Computed values

compound & space group & system & theory & remark & result \\
\hline
monoclinic HfO$_{2}$ & - & N$_{\mathrm{O}}$–Ti$_{\mathrm{Hf}}$ pair, charge 0, spin 1/2, on the O site with 3 Hf at a mean 2.08 Å, about C1 symmetry, nucleus: N with 1 Ti at 1.95 Å and 2 Hf at 2.16 to 2.22 Å, part of the defect and with the most spin & HSE & this charge is never the stable one & isotropic part of the nitrogen-14 hyperfine tensor 19.1 MHz; dipolar hyperfine coupling T of ¹⁴N (A∥ = A$_{iso}$ + 2T) 36.3 MHz; ¹⁴N quadrupole coupling constant e²qQ/h 6.05 MHz; quadrupolar asymmetry parameter η$_{Q}$ 0.19; spin-up minus spin-down electron count in the atom's Voronoi cell 0.851 electrons; s contribution to the site's PAW-sphere spin magnetisation 0.017 electrons \\
the reaction RhCl3* → RhCl2* + Cl* on Rh(111) precovered with 7.9 NH per nm² & - & 1.01 nm² cell & optB88-vdW//rev-vdW-DF2 & the same calculation in rev-vdW-DF2 missed its lab check on clean surfaces' barriers; the layer rearranges into a higher form than its reference, and a lower one may exist; the clean surface's value is doubtful & ΔE$_{a}$,app (covered − clean), with gas-phase reference states 1.02 eV \\
tantalum on the Sc sublattice at the Σ5 (310)[001] symmetric tilt grain boundary in L1₂-ordered Al$_{3}$Sc & - & solute concentration per unit boundary area: 1.89 nm⁻² & r²SCAN + Landauer transport & this method missed its lab check on pure metals' clean boundaries; may not be converged & RA_doped − RA_clean 0.050 fΩ m²; resistance-area product 1.84 fΩ m²; average reflection probability R 51.6 %; ballistic Landauer conductance per unit area 0.2801 ×10¹⁵ S/m² \\
amorphous InGaZnO$_{4}$ surface carrying 6.9 × 10¹⁴ OH/cm² & - & band of the bend of OH bonded to Ga and In (the highest in wavenumber of 5 such; one mode per cell) at the reacting site after the step O-SiH2(NEt2)* + H2O → O-SiH2(OH)* + HNEt2 (earlier: SiH2(NEt2)2 binds at O-H and loses NEt2 as HNEt2), cell area 1.2 nm² & rev-vdW-DF2 & not checked against measurements; one small patch, and a learned potential made the glass; the product may have lower forms & infrared band strength per cell for out-of-plane polarisation 4.8 km/mol \\
zincblende AlAs & - & Si$_{\mathrm{Al}}$–V$_{\mathrm{As}}$ pair, charge 0, atom: Al with 3 As at 2.47 to 2.52 Å, 2.1 Å from the defect & r²SCAN & the vacancy's electrons may be shared out unevenly & ground-state Bader charge of Al 1.46 e; defect-induced change in the Bader charge on aluminum -0.53 e \\
wurtzite AlN & #186 & Ga$_{\mathrm{Al}}$–Y$_{\mathrm{Al}}$ pair, charge 0, atom: N with 2 Al at 1.86 Å, 1 Ga at 1.93 Å and 1 Y at 2.19 Å, 1.9 Å from the defect & r²SCAN ΔSCF & such values missed their lab check & change in nitrogen 1s binding energy from its perfect-crystal value -0.37 eV; initial-state contribution to the N 1s core-level shift relative to the perfect crystal -0.11 eV; final-state relaxation contribution to the N 1s BE shift from the perfect-lattice value -0.26 eV \\
monolayer boron phosphide on a polar monolayer of α-In2Se3-type Ga2S3 & - & 2×2 on √3×√3 cells, rotated by 30°, the polar layer strained to fit, the polar layer's dipole towards boron phosphide, which lies on its fourfold side & rev-vdW-DF2 with spin-orbit coupling & not checked against measurements & valence band offset (boron phosphide's edge minus the polar layer's) 0.373 eV; valence band edge of boron phosphide relative to the vacuum below the polar layer -6.717 eV; conduction band offset (boron phosphide's edge minus the polar layer's) -0.148 eV; conduction band edge of boron phosphide relative to the vacuum below the polar layer -5.808 eV \\
rutile SnO$_{2}$ & - & Ga$_{\mathrm{Sn}}$–Sb$_{\mathrm{Sn}}$ pair, charge +1, spin 1/2, about Cs symmetry, nucleus: Sn with 6 O at 2.07 Å, 4.66 Å from the atom with the most spin & DD-PBE0 on HSE06 geometries & the isotropic part lacks core polarization & isotropic component of the tin-119 hyperfine tensor 14.4 MHz; anisotropic ¹¹⁹Sn hyperfine coupling constant b (A∥ = a + 2b) 0.40 MHz \\
the aqueous cleavage of the Si-O bond of Si(C(CH3)3)(CH3)2-OSiH3 (a cluster model of a silylated oxide or low-k film) by HF2⁻ & - & 3 further explicit waters, etchant at 1 mol/L, direct path with no adduct & ωB97M-V/SMD//B3LYP-D4 & this method missed its lab check & gas-phase electronic contribution to the activation free energy at 25 °C 3.9 kJ/mol; continuum solvation component of the Gibbs free energy barrier at 25 °C 40.8 kJ/mol; ZPE contribution to ΔG‡ at 25 °C 4.4 kJ/mol; ΔH‡_thermal (25 °C, excl. ZPE) 5.1 kJ/mol; ΔG‡ − ΔH‡ at 25 °C (entropic term, −TΔS‡) 42.8 kJ/mol \\
antiferrodistortive TiSrO$_{3}$ & - & vanadium-for-Ti substitution, charge -1, spin 1, about C1 symmetry, nucleus: V with 6 O at 1.96 to 2.03 Å, part of the defect and with the most spin & PBEsol on HSE06 geometries & transition-metal guests' couplings missed their lab check; some of the distortion may be the host's own; the orbital term is left out, and may be large & A$_{iso}$(⁵¹V) -86.5 MHz; ⁵¹V anisotropic hyperfine coupling constant b (A$_{∥}$ = A$_{iso}$ + 2b) 36.3 MHz \\
fcc Al Σ5 (001) twist grain boundary containing Si & - & area per solute atom of 0.80 nm² & GGA-PBEsol & only its sign in r2SCAN was checked against measurements & Rice-Wang embrittlement energy per solute atom, signed negative for embrittlers and positive for cohesion enhancers, solute not redistributed after cleavage 0.03 eV \\
amorphous SiO$_{2}$ surface carrying 4.1 × 10¹⁴ OH/cm² & - & band of the twist of CH2 bonded to two C (mixed with the rock of CH3 bonded to C; bend of CH bonded to two C and Ru; one mode per cell) at the reacting site before the step O-H* + O-Ru(EtCp)* → (O)2Ru* + EtCpH (earlier: Ru(EtCp)(dmpd) binds at O-H and loses dmpd as Hdmpd; dmpd = 2,4-dimethylpentadienyl), cell area 1.5 nm² & GGA-PBEsol & not checked against measurements; one small patch, and a learned potential made the glass; rough, from few k-points & infrared intensity per cell, sum of the two in-plane polarizations 3.3 km/mol \\
initially bare Mo(110), then modified (added S: 1.2 per nm²) & - & recoil ejection of MoS from the surface, kick along the outward normal to the group MoS as a whole with ligands that it shared with its neighbours, which has 10 Mo-Mo and 3 S-Mo bonds to the surface and whose Mo lies 1.66 Å below the highest atom, 0.84 nm² cell at 0 K, one trajectory after a recoil of 10.77 eV, the departing fragment being the kicked atoms with any ligands that hung on them, less any that have broken away & r²SCAN molecular dynamics & - & Δz of the departing fragment at 173.78 fs 3.99 Å; Δz of the departing fragment at 178.03 fs 4.03 Å; Δz of the departing fragment at 233.24 fs 4.53 Å \\
cubic Ni & #225 & Br$_{\mathrm{i}}$ migration, ferromagnetic phase & RPBE + harmonic transition-state theory & not checked against measurements; the small cell strains the interstitial, raising its energy; the small cell strains the saddle, raising its energy; most of the impurity would be trapped at vacancies, so a measured diffusivity would be lower & log10 of the diffusion coefficient in m²/s at 100 °C -13.8; log10 of the diffusion coefficient in m²/s at 400 °C -11.0; log10 of the diffusion coefficient in m²/s at 800 °C -9.7; activation energy for diffusion from the Arrhenius slope at 400 °C 0.46 eV; log₁₀[D₀/(m² s⁻¹)] at 400 °C -7.5 \\
monoclinic ZrO$_{2}$ & - & Mo$_{\mathrm{Zr}}$ defect, charge -1, spin 3/2, about C1 symmetry, nucleus: O with 2 Zr at 2.00 to 2.13 Å and 1 Mo at 2.03 Å, 2.03 Å from the atom with the most spin & PBEsol on HSE06 geometries & - & ¹⁷O isotropic hyperfine coupling constant 1.58 MHz; electron–nuclear dipolar coupling constant T for ¹⁷O (A∥ = A$_{iso}$ + 2T) 1.72 MHz; ¹⁷O quadrupolar coupling constant C$_{Q}$ -1.28 MHz; spin-up minus spin-down electron count in the atom's Voronoi cell 0.097 electrons \\
CHC(O)CHC(CH)O* + O* → CHC(O)CC(CH)O* + OH* on Ir(100) & - & - & r²SCAN+rVV10//rev-vdW-DF2 & not checked against measurements & reaction energy for separately adsorbed reactants and products -0.37 eV \\